compound & case & functional & remark & result \\
\hline
clean (0001) surface of ruthenium & reaction [C6H5FN]* + Ru(tmm)(CO)3 → [C6H5FN]Ru(tmm)(CO)2* + CO (Ru(tmm)(CO)3 = tricarbonyl(trimethylenemethane)ruthenium) at a full inhibitor layer of FC6H4NH2 (bound by FC6H4NH2 → C6H5NF* + ½ H2; 2.5 per nm²), less one molecule per cell,, 1.57 nm² supercell & optB88-vdW//r2SCAN+rVV10 & not checked against measurements; from a constrained structure, not a true saddle & energy of the transition state with respect to the separated reactants 0.67 eV; E$_{a}$ from the adsorbed state 0.94 eV \\
amorphous WO3 with 4.1 OH per nm² (a model of tungsten's native oxide), carrying the product of O-H* + Ru(acac)2(CO)2 → O-Ru(acac)(CO)2* + Hacac & reaction Ru(acac)(CO)2* + H2 → RuH(CO)2* + Hacac, 1.46 nm² supercell & HSE06-D3(BJ)//r2SCAN+rVV10 & not checked against measurements; a lower path may exist; one patch of a glass that a learned potential made; the precursor's own reaction is doubtful & E$_{a}$ from the adsorbed state 1.41 eV; energy of the transition state with respect to the separated reactants 1.21 eV \\